Computed values

1. InGaZnO<sub>4</sub> (amorphous, quench rate = 270 K/ps), Zn atom (neighbours O at 1.86, 1.87 and 1.89 Å; nearest metal Ga at 2.75 Å; 2.62 Å from the defect) at an O vacancy (charge +2; the missing O was bonded to 1 In and 2 Zn; nearest metals Zn at 2.6 Å, Zn at 2.7 Å, In at 3.1 Å, Zn at 3.5 Å and Ga at 3.6 Å): DFT-r2SCAN (remark: such values missed their lab check; a learned potential made the glass; includes a lasting rearrangement of the glass) quadrupole coupling C_Q of ⁶⁷Zn 49.5 MHz, field-gradient asymmetry η 0.36